Computed values

We ran r2SCAN+rVV10 on free-standing 1T-SnS2 monolayer with an B interstitial inside the layer (remark: such values missed their lab check) and found that its (+1/+2) thermodynamic transition level above the valence band edge is -0.20 eV, its (+1/+2) thermodynamic transition level below the conduction band edge is 2.16 eV and its absolute (+2/+1) transition level (vacuum level = 0) is -7.32 eV.
We ran DFT (r2SCAN) on Mg on Si's site next to interstitial H in 4H-SiC (P63mc) (on the quasi-cubic site of Si, net spin 1 μB at charge 0 and 0 μB at charge -1) (remark: this method missed its lab check) and found that its acceptor ionization energy (-1/0) is 0.42 eV and its (-1/0) thermodynamic transition level below the conduction band edge is 2.18 eV.
When a calcium–sulfur defect pair (CaGa–SN) in hexagonal GaN (in its lowest form at each charge) is calculated with DD-r2SCAN (remark: not checked against measurements), the (0/+1) thermodynamic transition level above the valence band edge is 0.59 eV, the dε(+1/0)/dP, referenced to the VBM is -3 meV/GPa and the d[EC − ε(+1/0)]/dP is 40 meV/GPa.
When substitutional rhodium on the boron site (RhB) in zincblende BP (F-43m) is calculated with hybrid DFT (HSE06) (remark: less sure for a partly filled d or f shell; a charge may not be stable; not converged with the cell's size), the (+1/+2) thermodynamic transition level above the valence band edge is 0.23 eV and the (+1/+2) thermodynamic transition level below the conduction band edge is 1.73 eV.
We ran r2SCAN+rVV10 with HSE06 band edges on silver at an interstitial site (Ag_i) in alpha-GeSe (Pnma) (remark: a lower state may be missing; less sure for a partly filled d or f shell) and found that its (-1/+1) thermodynamic transition level above the valence band edge is 0.97 eV and its (-1/+1) thermodynamic transition level below the conduction band edge is 0.38 eV.
We ran HISS on substitutional selenium on the oxygen site (SeO) in bixbyite In2O3 (net spin 1 μB at charge +1 and 0 μB at charge 0) (remark: one charge is never the lowest (negative U); this method missed its lab check) and found that its (0/+1) thermodynamic transition level above the valence band edge is 1.74 eV and its donor ionization energy (0/+1) is 1.81 eV.
We ran hybrid DFT (HSE06) on Ca on In's site in wurtzite InN (P63mc) (remark: an unsure finite-size correction; this method missed its lab check) and found that its acceptor ionization energy (-1/0) is 0.09 eV and its (-1/0) thermodynamic transition level below the conduction band edge is 0.59 eV.
When an aluminum–aluminum defect pair (AlSi–AlSi) in Si2N2O (Cmc2_1) (in its lowest form at each charge) is calculated with DD-r2SCAN (remark: not checked against measurements), the acceptor ionization energy (-1/0) is 1.60 eV, the dε(0/-1)/dP, referenced to the VBM is 11 meV/GPa and the d[EC − ε(0/-1)]/dP is 52 meV/GPa.